DFT results

Mg2PtCu3 (R-3m), (11-23) surface
functional: r²SCAN
surface energy: 1.5 J/m²

Y$_{2}$CuPaO$_{6}$ (R-3m)
functional: r²SCAN
formation energy: -3.4 eV per atom